First-principles data

barium titanium oxide (Ba$_4$Ti$_3$O$_{10}$) (No. 139) by r²SCAN -> valence-band hole effective mass within the ab plane 1.8 mₑ
cesium potassium lead chloride (CsK$_2$PbCl$_5$) (No. 71) by r²SCAN+rVV10 -> hole effective mass along [100] 0.24 mₑ, hole effective mass along the b axis 2.5 mₑ
BaAgPuS3 (Cmcm) by r²SCAN+rVV10 -> hole effective mass along the c axis 0.67 mₑ, hole effective mass along [100] 1.4 mₑ, hole effective mass along the b axis 4.9 mₑ
In4SnSe7 (Pc) by r²SCAN+rVV10 -> hole effective mass along the b axis 2.0 mₑ, hole mass 19° off the a-axis 2.2 mₑ, hole effective mass at 19 degrees from the direction perpendicular to the ab plane 7.2 mₑ
In$_6$PoO$_{12}$ (No. 148) by r²SCAN -> valence-band hole effective mass within the ab plane 17 mₑ, hole effective mass along the c axis 9.4 mₑ
InLiTeSe (No. 9) by r²SCAN+rVV10 -> hole band mass in a direction inclined at 8° to [001] 0.26 mₑ, hole effective mass along the b axis 1.4 mₑ, hole mass 8° off the bc-plane normal 3.6 mₑ
WNaSbO$_6$ (No. 74) by r²SCAN -> hole effective mass along the b axis 1.9 mₑ, hole effective mass along the c axis 5.0 mₑ, hole effective mass along [100] 8.1 mₑ
CaH2At2 (C2/m) by r²SCAN+rVV10 -> hole effective mass along the b axis 0.81 mₑ, hole effective mass along [100] 0.81 mₑ
CsSbTeO$_6$ (No. 149) by r²SCAN -> valence-band hole effective mass within the ab plane 4.3 mₑ, hole effective mass along the c axis 5.8 mₑ
Tl$_3$IF$_2$ (No. 11) by r²SCAN+rVV10 -> hole effective mass at 11 degrees from the direction perpendicular to the ab plane 0.55 mₑ, hole effective mass along the b axis 0.99 mₑ, hole mass 11° off the a-axis 1.3 mₑ
Tl3Mg2CdF9 (P-3m1) by r²SCAN -> valence-band hole effective mass within the ab plane 3.5 mₑ, hole effective mass along the c axis 9.4 mₑ
thallium calcium fluoride (Tl$_2$CaF$_8$) (No. 12) by r²SCAN -> hole effective mass at 14° from [10$\bar{1}$] 3.0 mₑ, hole effective mass along the b axis 7.8 mₑ, hole effective mass at 16° from [101] 25 mₑ
zinc tungsten nitride (ZnWN$_2$) (No. 194) by r²SCAN -> valence-band hole effective mass within the ab plane 0.63 mₑ, hole effective mass along the c axis 0.72 mₑ
sodium platinum iridium sulfide (Na$_2$PtIr$_2$S$_6$) (No. 12) by r²SCAN -> hole effective mass along the b axis 1.1 mₑ, hole mass 6° off the a-axis 1.2 mₑ, hole effective mass at 6 degrees from the direction perpendicular to the ab plane 1.8 mₑ
yttrium silver tin sulfide (YAgSnS$_3$) (No. 62) by r²SCAN -> hole effective mass along the b axis 0.33 mₑ, hole effective mass along [100] 0.33 mₑ, hole effective mass along the c axis 2.2 mₑ
cesium chromium selenide (CsCrSe$_3$) (No. 2) by r²SCAN+rVV10 -> hole mass 16° off the a-axis 1.4 mₑ, hole band mass in a direction inclined at 4° to [001] 8.6 mₑ, hole effective mass at 2° from the normal to the ac plane 32 mₑ